1. orthorhombic TiSi3O8 (#65): DFT-HSE06 calculated direct gap E_g,dir 3.613 eV
2. tetragonal SrGaN (#129): DFT-r2SCAN lowest optical phonon frequency at Γ (imaginary shown as negative) 56.02 1/cm